At the HSE level, Mn_Pt in free-standing monolayer 1T-PtSe2 (remark: such sites, shapes and spins missed their lab check) shows a nearest-neighbour Mn–Se distance in charge state -1 of 2.53 Å, a Bader charge of the Mn atom in charge state -1 of 1.20 e, a total magnetic moment (spin only) in charge state -2 of 5 Bohr magnetons, a nearest-neighbour Mn–Se distance in charge state -2 of 2.68 Å and a Bader charge of the Mn atom in charge state -2 of 1.18 e.